Compound; System; Method; Remark; Result
rutile TiO2; (100) film at 0% biaxial strain, space group P42/mnm; DFT-LDA; not checked against measurements; "elastic strain energy relative to the stress-free state 0.0 meV per formula unit; average in-plane normal stress (positive in tension) 0.0 GPa"
NaCl-type MgO with 4 Be substituted for Mg per 16 formula units; single quasi-random structure, (111) layer under 0% equibiaxial strain, sp. gr. P1; DFT-LDA; "not checked against measurements; for one orientation of the dopants"; "elastic strain energy relative to the stress-free state 0.0 meV per formula unit; average in-plane normal stress (positive in tension) 0.0 GPa"
perovskite-phase SrTiO3; (001) film at +3% biaxial strain, space group Ima2; DFT (PBEsol); not checked against measurements; "elastic strain energy relative to the stress-free state 64.0 meV per formula unit; average in-plane normal stress (positive in tension) 5.4 GPa"
rutile TiO2; (101) film clamped to the lattice of RuO2, space group P21/c; DFT (PBEsol); not checked against measurements; "elastic strain energy relative to the stress-free state 17.3 meV per formula unit; average in-plane normal stress (positive in tension) -5.4 GPa; film in-plane strain set through the basal cell parameter (positive in tension) -2.77 %; strain applied to the film plane via the c lattice parameter (tension positive) 5.25 %"
Ruddlesden-Popper Sr2HfO4; (001) film at 0% biaxial strain, space group P42/ncm; r2SCAN+rVV10; not checked against measurements; "elastic strain energy relative to the stress-free state 0.0 meV per formula unit; average in-plane normal stress (positive in tension) 0.0 GPa"
perovskite-phase BaSnO3; (111)-oriented film under +2% biaxial strain, space group R-3m; r2SCAN+rVV10; "not checked against measurements; functionals give different space groups"; "elastic strain energy relative to the stress-free state 56.6 meV per formula unit; average in-plane normal stress (positive in tension) 6.3 GPa"
rutile TiO2 with 1 Ti replaced by Si in a supercell of 8 formula units; (110) epitaxial film at a biaxial misfit strain of +2%, P1 phase; DFT (PBEsol); "not checked against measurements; for one orientation of the dopants"; "elastic strain energy relative to the stress-free state 35.5 meV per formula unit; average in-plane normal stress (positive in tension) 7.9 GPa"
SrTiO3 (perovskite, 4 f.u. cell, 3 Ba in place of Sr); lowest arrangement found, (001) film clamped to the lattice of LaNiO3, space group P4mm; r2SCAN+rVV10; "not checked against measurements; for one orientation of the dopants"; "elastic strain energy relative to the stress-free state 177.3 meV per formula unit; average in-plane normal stress (positive in tension) -10.8 GPa; ε_biaxial (positive in tension) -4.33 %"
rutile modification of TiO2; (001) epilayer at 50% of the pseudomorphic strain on RhO2, SG P42/mnm; r2SCAN+rVV10; not checked against measurements; "elastic strain energy relative to the stress-free state 11.4 meV per formula unit; average in-plane normal stress (positive in tension) -5.0 GPa; ε_biaxial (positive in tension) -1.22 %"
rock-salt MgO; (111) film at 0% biaxial strain, space group Fm-3m; DFT-LDA; not checked against measurements; "elastic strain energy relative to the stress-free state 0.0 meV per formula unit; average in-plane normal stress (positive in tension) 0.0 GPa"
rutile TiO2 with 2 Y for Ti and 1 O vacancy in 8 formula units; lowest arrangement found, (001) film at -2% biaxial strain, space group Imm2; r2SCAN+rVV10; not checked against measurements; "elastic strain energy relative to the stress-free state 22.3 meV per formula unit; average in-plane normal stress (positive in tension) -5.3 GPa"
perovskite-phase CaTiO3; (110) film at +2% biaxial strain, space group Pna21; r2SCAN+rVV10; not checked against measurements; "elastic strain energy relative to the stress-free state 30.5 meV per formula unit; average in-plane normal stress (positive in tension) 4.7 GPa"
perovskite-phase BaZrO3; (110)-oriented film under 0% biaxial strain, space group P-1; DFT (PBEsol); "not checked against measurements; its symmetry isn't settled"; "elastic strain energy relative to the stress-free state 0.2 meV per formula unit; average in-plane normal stress (positive in tension) 0.1 GPa"
RP-structured Ba2TiO4; (001) film at +2% biaxial strain, space group Cmcm; DFT (PBEsol); not checked against measurements; "elastic strain energy relative to the stress-free state 37.2 meV per formula unit; average in-plane normal stress (positive in tension) 2.6 GPa"
perovskite SrTiO3; (110) film clamped to the lattice of SrIrO3, space group Cc; DFT (PBEsol); not checked against measurements; "elastic strain energy relative to the stress-free state 7.8 meV per formula unit; average in-plane normal stress (positive in tension) 2.6 GPa; ε_biaxial (positive in tension) 0.88 %"
perovskite-phase SrZrO3; (001)-oriented film under -2% biaxial strain, space group P21/m; r2SCAN+rVV10; not checked against measurements; "elastic strain energy relative to the stress-free state 53.8 meV per formula unit; average in-plane normal stress (positive in tension) -6.3 GPa"
rutile TiO2 with 1 Al for Ti and 1 Ta for Ti in 8 formula units; lowest arrangement found, (101) film clamped to the lattice of MoO2, space group P1; r2SCAN+rVV10; "not checked against measurements; for one orientation of the dopants"; "elastic strain energy relative to the stress-free state 110.6 meV per formula unit; average in-plane normal stress (positive in tension) 11.7 GPa; film in-plane strain set through the basal cell parameter (positive in tension) 5.84 %; strain applied to the film plane via the c lattice parameter (tension positive) -5.96 %"
rock-salt MgO with 1 Be for Mg in 16 formula units; (001) film at +1% biaxial strain, space group Cm; DFT-LDA; not checked against measurements; "elastic strain energy relative to the stress-free state 3.5 meV per formula unit; average in-plane normal stress (positive in tension) 3.1 GPa"
rutile TiO2 with 1 Ti replaced by Ge in a supercell of 8 formula units; (001)-oriented film under -2% biaxial strain, space group C2/m; DFT-LDA; not checked against measurements; "elastic strain energy relative to the stress-free state 30.0 meV per formula unit; average in-plane normal stress (positive in tension) -8.4 GPa"
SrTiO3 (perovskite, 4 f.u. cell, 1 Ba in place of Sr); (111) film biaxially strained by 0%, Pm structure; DFT-LDA; "not checked against measurements; for one orientation of the dopants; its symmetry isn't settled"; "elastic strain energy relative to the stress-free state 0.0 meV per formula unit; average in-plane normal stress (positive in tension) 0.0 GPa"
SrTiO3 (perovskite, 4 f.u. cell, 3 Ba in place of Sr); lowest arrangement found, (001) film clamped to the lattice of SrVO3, space group P4mm; DFT-LDA; "not checked against measurements; functionals give different forms of the perovskite cell; for one orientation of the dopants"; "elastic strain energy relative to the stress-free state 169.6 meV per formula unit; average in-plane normal stress (positive in tension) -12.0 GPa; ε_biaxial (positive in tension) -3.78 %"
rutile TiO2 with 1 Ti replaced by Zr in a supercell of 8 formula units; (110) film coherently strained to SnO2, space group Cm; DFT-LDA; "not checked against measurements; functionals give different space groups; for one orientation of the dopants"; "elastic strain energy relative to the stress-free state 225.1 meV per formula unit; average in-plane normal stress (positive in tension) 15.4 GPa; film in-plane strain set through the basal cell parameter (positive in tension) 2.95 %; strain applied to the film plane via the c lattice parameter (tension positive) 7.83 %"
perovskite-phase NaTaO3; orthorhombic Pnma film, (001) epitaxy, isotropic in-plane strain 0%; DFT-LDA; not checked against measurements; "elastic strain energy relative to the stress-free state -0.2 meV per formula unit; average in-plane normal stress (positive in tension) -0.1 GPa"
RP-structured Sr2TiO4; (001) film clamped to the lattice of SrMoO3, space group Fmm2; DFT-LDA; "not checked against measurements; its symmetry isn't settled"; "elastic strain energy relative to the stress-free state 78.4 meV per formula unit; average in-plane normal stress (positive in tension) 5.9 GPa; ε_biaxial (positive in tension) 2.21 %"
rutile TiO2 with 1 Ti replaced by Hf in a supercell of 8 formula units; (110)-oriented film under 0% biaxial strain, space group C2/m; DFT (PBEsol); "not checked against measurements; for one orientation of the dopants"; "elastic strain energy relative to the stress-free state 0.0 meV per formula unit; average in-plane normal stress (positive in tension) 0.0 GPa"
rutile modification of TiO2; (110) epilayer at 25% of the pseudomorphic strain on IrO2, SG P42/mnm; r2SCAN+rVV10; "not checked against measurements; its symmetry isn't settled; one mode may be slightly unstable"; "elastic strain energy relative to the stress-free state 12.2 meV per formula unit; average in-plane normal stress (positive in tension) 3.4 GPa; film in-plane strain set through the basal cell parameter (positive in tension) -0.60 %; strain applied to the film plane via the c lattice parameter (tension positive) 1.78 %"
RP-structured Ca3Ti2O7; (001) film at +2% biaxial strain, space group Cmc21; DFT (PBEsol); not checked against measurements; "elastic strain energy relative to the stress-free state 75.5 meV per formula unit; average in-plane normal stress (positive in tension) 3.8 GPa"
perovskite SrTiO3 with 1 La for Sr and 1 Al for Ti in 4 formula units; lowest arrangement found, (001) film at +2% biaxial strain, space group P1; r2SCAN+rVV10; "not checked against measurements; for one orientation of the dopants"; "elastic strain energy relative to the stress-free state 55.5 meV per formula unit; average in-plane normal stress (positive in tension) 6.3 GPa"
RP-structured Sr3Hf2O7; (001)-oriented film under -2% biaxial strain, space group C2/c; DFT-LDA; not checked against measurements; "elastic strain energy relative to the stress-free state 90.8 meV per formula unit; average in-plane normal stress (positive in tension) -3.0 GPa"
RP-structured Ba3Zr2O7; (001)-oriented film under 0% biaxial strain, space group I4/mmm; r2SCAN+rVV10; "not checked against measurements; functionals give different space groups"; "elastic strain energy relative to the stress-free state 0.2 meV per formula unit; average in-plane normal stress (positive in tension) 0.0 GPa"
Al-doped rutile TiO2 with 2 Al replacing Ti and 1 O vacancy per 16 formula units; lowest arrangement found, (001) film at 0% biaxial strain, space group Fmm2; r2SCAN+rVV10; not checked against measurements; "elastic strain energy relative to the stress-free state 0.0 meV per formula unit; average in-plane normal stress (positive in tension) 0.0 GPa"
NaCl-type MgO with 2 Be substituted for Mg per 16 formula units; (001) film in coherent epitaxy on VN, one quasi-random atomic arrangement of symmetry P1; DFT (PBEsol); not checked against measurements; "elastic strain energy relative to the stress-free state 24.6 meV per formula unit; average in-plane normal stress (positive in tension) -8.2 GPa; ε_biaxial (positive in tension) -2.75 %"